Task: estimate the HSEsol result for rhombohedral ordered Mg0.5Hg0.5Te (R3m, no. 160).
Answer: mean atomic volume 33 Å³/atom